DFT results

| Formula | Space group | System | Theory | Result |
|---|---|---|---|---|
| In2AlF6 | C2/m | - | DFT-r2SCAN | lattice constant a 7.871 Å; lattice constant b 7.199 Å; lattice constant c 4.763 Å; density 4.950 g/cm³; mean distance to the nearest neighbour 1.871 Å; β of the conventional cell 112.9 ° |
| AlZnSrBa | R3m | - | DFT-r2SCAN | lattice constant a 4.516 Å; lattice constant c 26.19 Å; density 3.418 g/cm³; mean distance to the nearest neighbour 3.028 Å; shortest distance between two atoms 2.608 Å |
| TiLaPO | P4/nmm | sulfur replacing phosphorus (S_P), 1 in 8 | DFT-r2SCAN | lattice constant a 4.084 Å; lattice constant c 8.999 Å; mean distance from the doped site to its 4 nearest neighbours 2.493 Å; change in volume per atom -0.629 % |
| Zn₂HgSe₃ | Cc | sulfur replacing selenium (S_Se) (site 2 of 3), 1 in 18 | DFT-r2SCAN | lattice constant a 7.109 Å; lattice constant b 12.37 Å; lattice constant c 7.091 Å; mean distance from the doped site to its 4 nearest neighbours 2.423 Å; change in volume per atom -0.782 % |